First-principles data

[rVV10] GeSc2Te4 (R-3m, rhombohedral): calculated minimum vertical band gap = 1.038 eV
[GGA-PBEsol] Ga3BP3Sb (P3m1): ΔHf = -0.01 eV per atom
[GGA-PBEsol] Zr3Pd2Zn (P4mm) (remark: without LO-TO splitting): top zone-centre optical mode = 229 cm⁻¹
[r²SCAN] NiRhCo8 (P4/m, tetragonal): theoretical density = 9.401 g/cm³, average nearest-neighbour interatomic distance = 2.467 Å, cell length a = 5.620 Å, c = 3.540 Å, mean interatomic distance between rhodium and its 12 nearest neighbouring atoms = 2.546 Å, mean interatomic distance between nickel and its 12 nearest neighbouring atoms = 2.482 Å
[GGA-PBEsol] ordered Mg0.4Hg0.2Zn0.4Se (I-4m2, tetragonal): θD from the mean sound velocity = 219.3 K
[SevenNet-0 (machine-learned potential)] ScCo4Au (F-43m, cubic): lowest optical-branch frequency at the BZ center (negative for an imaginary mode) = 77.96 cm⁻¹
[GGA-PBEsol] BaSb2B2O7 (R32): lowest optical-branch frequency at the BZ center (negative for an imaginary mode) = 63.16 cm⁻¹, ε∞ (isotropic average) = 4.349, n_avg (long-wavelength limit, mean over directions) = 2.085, birefringence (ne − no) = -0.294
[SevenNet-0 (machine-learned potential)] ordered Cd0.5Hg0.5S (P3m1, trigonal): ΔHf = -0.38 eV per atom
[GFN1-xTB (tight binding)] Ti3N (P6322, hexagonal): V/N = 13.7 A^3/atom
[GGA-PBEsol] Li2YAlSeS3 (Pm), on the lattice of Li2YScSeS3: static dielectric constant κ = 25.9
[BLYP+U] Sr2RuHgO6 (C2/m), on the lattice of Sr2RuZnO6: magnetization M = 0.20 μB/atom
[HSE] ordered Ga0.25Al0.75P0.75Sb0.25 (P3m1, trigonal): calculated energy gap = 0.58 eV